r2SCAN+SOC gives In2Sn (P63/mmc) a heat of formation of 0.07 eV per atom.